Calculated properties

zinc-blende GaP (space group F-43m), Mg on Ga's site next to Mg on Ga's site, charge -1, spin 1/2, about C2v symmetry, nucleus: Ga with 4 P at 2.35 to 2.37 Å, 5.97 Å from the atom with the most spin, mean of 2 alike | DD-PBE0 on HSE06 geometries (remark: probably depends on the cell's size) | integrated spin magnetization in the atom's Voronoi volume: 0.009 electrons
combined attack of HF and H$_{3}$O⁺ on a SiH(OH)$_{2}$-GeH$_{3}$ cluster representing SiGe with Si–Ge bond rupture in aqueous medium, 3 additional explicit water molecules, 1 M preassociated etchant, associative pathway | ωB97M-V/SMD//B3LYP-D4 (remark: this method missed its lab check; in ωB97M-V/SMD it lies below a neighboring minimum, so is no barrier from that side) | Gibbs free energy change at 25 °C from the separated reactants to the third transition state (2 H transfers): 53.7 kJ/mol
pristine (110) face of NiAl, ordered monolayer of the phosphonic acid C7H9O3P (R-PO(OH)2 → RPO3H* + ½ H2, R = benzyl), Γ = 3.46 molecules nm⁻², 2/cell | BEEF-vdW on rev-vdW-DF2 geometries (remark: not checked against measurements) | average reaction energy per adsorbate (uncoated surface and gas as reference, negative = favourable): -2.35 eV | φ (uncoated substrate): 4.91 eV
the gas-phase protolysis IrH3F3 + H2 → IrH4F2 + HF | ωB97X-D3(BJ) (remark: a species has a lower, rearranged form; a species is a high-lying quartet, not what would really form) | first reactant's reacting Ir–F bond length: 1.91 Å | Mayer bond order of the first reactant's reacting iridium–fluorine bond: 0.81 | Hirshfeld charge q_Ir in reactant 1: 0.54 e
amorphous In-Zn oxide (In:Zn = 1:2), O atom (bonded to 1 In and 3 Zn; 3.62 Å from the defect) at an O vacancy holding one H (charge -1; as H on metal; the missing O was bonded to 4 Zn; nearest metals Zn at 1.8 Å, Zn at 1.8 Å, Zn at 2.0 Å, Zn at 2.1 Å and Zn at 2.9 Å) | LAK on r2SCAN geometries (remark: such values missed their lab check; a learned potential made the glass; it may ionize in a larger cell; metals trap two of the electrons, and in HSE06 such forms are almost never as stable as charge +1) | ¹⁷O QCC (C_Q): 2.57 MHz
RhCl(PF3)2* → Rh(PF3)2* + Cl* on Rh(211) already carrying 11.2 × 10¹⁴ B adatoms/cm², 1.78 nm² surface supercell | r2SCAN+rVV10//rev-vdW-DF2 (remark: the same calculation in rev-vdW-DF2 missed its lab check on clean surfaces' barriers; the surface itself rearranges; a bond is so stretched that an adsorbate may be little more than its pieces; it may split as it lands; only an estimate, as no saddle converged; the slab's lower magnetic state isn't used) | activation barrier relative to the adsorbed reactant: 0.23 eV
α-quartz germania (space group P3$_{1}$21), yttrium on the germanium site, total magnetization (μB): 2 for q = +1, 1 for q = 0 | HSE06 hybrid DFT (remark: it has rearranged away from the named sites; the same atoms are lower as another defect; the spin is unsure) | total mass-weighted distortion ΔQ (+1/0): 11.20 amu^½ Å | max. atomic displacement, +1/0: 0.84 Å
gallium(III) nitride, sulfur on the nitrogen site complexed with magnesium on the gallium site, charge 0, atom: Mg with 3 N at 1.99 Å and 1 S at 2.36 Å, part of the defect | PBEsol ΔSCF on r2SCAN geometries (remark: such values missed their lab check, which had only other elements; the frozen core may make Mg's shifts 10 to 20% too large) | Mg 2p BE shift referenced to the magnesium-on-gallium defect with charge -1: 0.62 eV
gas-phase dissociative electron attachment e⁻ + BH(iPr)2 → B(iPr)2⁻ + H | r2SCAN-D4//ωB97X-D3(BJ) (remark: not checked against measurements) | thermodynamic threshold (T = 0 K): 4.12 eV
an As vacancy with added F near the interface of Al2O3 on cation-terminated In0.5Ga0.5As(001), 7.9 Å into the In0.5Ga0.5As from interface 1, the upper cation-terminated (001) face of In0.5Ga0.5As against Al2O3 | HISS (remark: one site in one model; not checked against measurements) | E$_{pass}$ (vs. F$_{2}$ molecules, E$_{F}$ at In$_{0.5}$Ga$_{0.5}$As midgap, exothermic if negative): -4.05 eV | ΔE$_{r}$ of passivation by HF releasing 1/2 H$_{2}$ (ΔE$_{r}$ < 0 exothermic), E$_{F}$ = midgap of In$_{0.5}$Ga$_{0.5}$As: -1.01 eV
In-Ga-O in the amorphous phase (In:Ga at. ratio 1:2), Ga atom (bonded to 5 O; 2.72 Å from the defect) at interstitial H (charge +1; as a hydroxyl; nearest metals In at 2.5 Å, In at 2.5 Å, In at 2.7 Å, Ga at 2.7 Å and Ga at 2.7 Å) | LAK on r2SCAN geometries (remark: such values missed their lab check; a learned potential made the glass) | ⁷¹Ga quadrupolar coupling constant C_Q: -16.0 MHz
reaction H$_{2}$* → 2 H* on Si-precovered (8.9 nm⁻²), Si-terminated Mo$_{3}$Si(110), supercell area of 1.35 nm² | harmonic transition-state theory on r2SCAN+rVV10//rev-vdW-DF2 (remark: the same calculation in rev-vdW-DF2 missed its lab check on clean surfaces' barriers; DFT didn't follow the whole path) | log10 k$_{fwd}$ (s⁻¹) at 200 °C: 7.5 | log10 k$_{fwd}$ (s⁻¹) at 300 °C: 8.2 | log10 k$_{fwd}$ (s⁻¹) at 400 °C: 8.7 | base-10 logarithm of the per-site reverse rate constant in s⁻¹ at 300 °C and unit coverages: 2.1 | log10 of the reactive sticking coefficient at 300 °C: -3.5
zinc(II) oxide, lithium in an interstitial position complexed with nitrogen on the oxygen site, charge 0, Cs symmetry, local vibrational mode: the 2nd highest of 6 | PBEsol at r2SCAN's lattice (remark: its lab check passed, but had no case like this) | harmonic vibrational frequency: 609 cm^-1
a-InGaZnO$_{4}$, reaction In-O + H2S → In-SH + H-O of one molecule with one In-O bond, at one 2.07 Å bond picked for a low transition state and for a low product, with the attacked In bonded to 5 O, and the leaving O to 1 Zn, 2 Ga and 1 In at angles of 93°, 117° and 129° to the bond, in the product | r2SCAN+rVV10 (remark: a learned potential made the glass; other bonds change too; the molecule splits at another bond first; the attacked bond doesn't fully break) | Bader effective charge of the In being attacked: 1.90 e | Bader charge on the leaving O atom: -1.32 e | Bader charge on the S atom of the molecule: -0.47 e | atoms-in-molecules (AIM) net charge of the transferred hydrogen: 0.65 e
antiferrodistortive STO, osmium on the titanium site, charge +3, spin 1/2, about C1 symmetry, nucleus: Sr with 12 O at 2.67 to 2.89 Å, 3.45 Å from the atom with the most spin, mean of 2 alike | DD-PBE0 on HSE06 geometries (remark: some of the distortion may be the host's own; the isotropic part lacks core polarization) | isotropic ⁸⁷Sr hyperfine coupling constant: -1.05 MHz | ⁸⁷Sr anisotropic hyperfine coupling b (A∥ = a + 2b): -0.23 MHz
In-Ga-O in the amorphous phase (In:Ga at. ratio 2:1), In atom (bonded to 4 O and 1 H; to 5 O without the defect; 1.82 Å from the defect) at an O vacancy with one H 4.3 Å away (charge -1; as H on metal; the missing O was bonded to 2 In and 1 Ga; the metals nearest to the vacant site are In at 1.8 Å, In at 2.0 Å, In at 2.2 Å, In at 2.3 Å and In at 3.8 Å) | HSE06 on r2SCAN geometries (remark: such values missed their lab check, which had only other elements; a learned potential made the glass; it may ionize in a larger cell; metals trap two of the electrons, and in HSE06 such forms are almost never as stable as charge +1) | quadrupole coupling constant C_Q of ¹¹⁵In: -147 MHz